three-coordinated O vacancy next to the Mg dopant in the polar phase of HfO<sub>2</sub> (Δμ(O) = −4.5 eV) | VASP (HSE06 single points, Freysoldt) (remark: Fermi level 2 eV below the conduction edge) | formation energy: 1.99 eV